HSE06 on r²SCAN geometries run on amorphous InGaZnO4 of low density (5.53 g/cm³), O atom (bonded to 1 In, 1 Ga and 2 Zn at 1.91 to 2.23 Å), defect-free, quenched sample 4 (remark: such values missed their lab check; a learned potential made the glass) finished: quadrupole coupling C_Q of ¹⁷O = 1.81 MHz